Compound  Space group  Functional  Total energy with respect to the Imm2-ordered phase [meV atom⁻¹]
Ga3PAs2  #9  GFN1-xTB (tight binding)  -0.204